First-principles data

Within GGA-PBEsol, O_S in ScLiS2 (R-3m) (1 in 26) is found to have a substitution energy of -2.00 eV.
Within GGA-PBEsol, C_N (next to 6 Nb) in Nb3TaN4 (P-6m2) (1 in 16) is found to have a substitution energy of 1.93 eV.